Calculated properties

At the ωB97X-D3(BJ) level, gaseous TeMe2⁺ (doublet, cation of: dimethyltellurium) shows a Te-C distance (center to ligand) of 2.100 Å and a C-Te-C angle of 96 degrees.
At the ωB97X-D3(BJ) level, gaseous Te(tBu) (name: (tert-butyl)tellurium) shows a Te-C distance (center to ligand) of 2.158 Å.